Computed values

## SiCl on the (111) surface of copper
rev-vdW-DF2 results
remark: this method missed its lab check
formation energy E_f with respect to gaseous SiH4, HCl and H2: -1.03 eV

## Mo((CH3)3CNH2)((CH3)3CN)(NH) adsorbed on Mo/N-terminated β-Mo2N(001)
optB88-vdW//rev-vdW-DF2 results
remark: the same calculation in rev-vdW-DF2 missed its lab check
energy of formation from Mo(s), CH4(g), NH3(g) and H2(g): 2.62 eV

## CHCCHCHC adsorbed on Ni(111)
rev-vdW-DF2 results
remark: this method missed its lab check
reaction energy of formation from gaseous CH4 and gaseous H2: 5.39 eV

## V_O near the a-HfO2/a-In3GaZn2O8 interface, d = 6.6 Å from interface 2 into a-In3GaZn2O8, first shell 1 Ga / 1 In / 1 Zn, EF = EV (a-In3GaZn2O8), μ ref. O2 molecule
HSE06 results
remark: one site in one model; the defect moves or rebonds away from this site; a nearby site is lower; a lower state of another sort isn't counted; not checked against measurements
ΔEf, charge state +1: 2.21 eV

## vacant Si site near the SiO2/4H-SiC interface, SiO2 on both polar faces, 6.4 Å into the 4H-SiC from interface 2, the C face, (000-1), of 4H-SiC against SiO2, at a site bonded to 4 C, Fermi level at the VBM of 4H-SiC, against Si
HSE06 results
remark: one site in one model; the defect moves or rebonds away from this site; not checked against measurements
ΔEf, charge state +2: 4.05 eV
ΔEf, charge state +1: 5.34 eV

## OH on MnP-type RhSi(011), Si-terminated, in the b < a < c axis setting
RPBE//rev-vdW-DF2 results
remark: the same calculation in rev-vdW-DF2 missed its lab check
reaction energy of formation from gaseous H2O and gaseous H2: -0.95 eV

## silicon adatom on silicon-precovered molybdenum (110) (14.3 × 10¹⁴ preadsorbed atoms/cm²), surface cell area 1.12 nm²
r2SCAN+rVV10//rev-vdW-DF2 results
remark: the same calculation in rev-vdW-DF2 missed its lab check on clean surfaces; the surface itself rearranges; the layer rearranges into a higher form than its reference, and a lower one may exist
reaction energy of formation from gaseous SiH4 and gaseous H2: -0.24 eV
ΔE_ads relative to the clean surface (positive = weaker adsorption): 0.96 eV

## CH3NHC on the (110) surface of tungsten
RPBE//rev-vdW-DF2 results
remark: the same calculation in rev-vdW-DF2 missed its lab check
formation energy E_f with respect to gaseous CH4, NH3 and H2: 1.96 eV